According to r²SCAN+SOC, LaAu2Ag2 (I4/mmm) (remark: doubtful: it includes the strain energy of another functional's geometry) has a formation energy of -0.49 eV per atom. According to r²SCAN+rVV10, a sheet of SnFBr (P21/m) (3 layers) has a theoretical band gap of 3.59 eV. According to BEEF-vdW, MgZrNi2 (Fm-3m) has a volume of 15.5 Å³ per atom. According to PBEsol, Mg4SbAsN (Cmcm) has a density of states within about 0.4 eV of the Fermi level of 0.421 states/eV per atom and an energy of mixing from Mg4Sb2N and Mg4As2N in the I4/mmm structure of 17.12 meV/atom. According to PBEsol, La2AgCu (P4/mmm) has an elastic constant C13 of 49.73 GPa, an elastic constant C33 of 62.04 GPa, an elastic constant C44 of 25.79 GPa, a Poisson's ratio (Hill average) of 0.366, a longitudinal speed of sound in a polycrystal of 3.240 km/s and a transverse speed of sound in a polycrystal of 1.491 km/s. At the r²SCAN+rVV10 level, a PbSnSSe(11-20) slab (R3m) (8.4 Å thick layer) (remark: doubtful: the cells may differ in a second way, such as a distortion that only some of them made, so their differences needn't come from the stated change) shows a surface energy of 0.34 J/m². When SnS2 (P-3m1) is measured, the band gap is 2.27 eV (monolayer). At the HSE06@PBE level, a sheet of berndtite (SnS2) (P-3m1) (5 monolayers) shows a theoretical band gap of 2.35 eV. According to PBEsol, the neutral In self-interstitial (In_i) in In5As4Sb (Cm) (30-atom cell, chemical potentials of the pure elements) (remark: doubtful) has a formation energy of 2.00 eV.